Calculated properties

Calculations on FeSeF (space group P3m1) with r2SCAN+rVV10 yield an average DOS within approximately ±0.4 eV of the Fermi level of 0.647 states/eV per atom, a spin polarization near EF of -48.58 % and a largest local magnetic moment (spin contribution) of 3.453 Bohr magnetons.

With DFT-r2SCAN, we obtain for Mg2Rh5ZnB2 (space group P4/mbm) an average DOS within approximately ±0.4 eV of the Fermi level of 0.315 states/eV per atom.

With DFT-HSE06, we obtain for the neutral point defect La_Rh in La4Rh (space group I41/amd) (simulation box of 30 atoms) an average DOS within approximately ±0.4 eV of the Fermi level of 0.919 states/eV per atom.

With DFT-r2SCAN, we obtain for the point defect Re_Mn (12-fold site) in Mn23C6 (space group Fm-3m) (on 1 of 23 sublattice sites) (remark: doubtful) an average DOS within approximately ±0.4 eV of the Fermi level of 0.814 states/eV per atom, a spin polarization near EF of 2.38 %, a total spin magnetic moment of the cell of 22.44 Bohr magnetons and a largest local magnetic moment (spin contribution) of 3.505 Bohr magnetons.